Formula	Space group	System	Functional	Result
IrLa4Zn3	P4/mmm	-	PET-OMat-S (machine-learned potential)	E_form -0.41 eV per atom
AlNbO6Pb2	Fm-3m	+1.2% shear strain between [001] and [110]	PBEsol0	computed band gap E_g 4.55 eV
HfMgPt2Sr	I-4m2	-	MACE-MPA-0 (machine-learned potential)	E_form -0.84 eV per atom
AlAsSZn	R3m	-1.2% biaxial strain in the (0001) plane	DFT (PBEsol)	ΔE vs. the undeformed cell 3.319 meV atom⁻¹; average in-plane stress (tensile positive) -1.908 GPa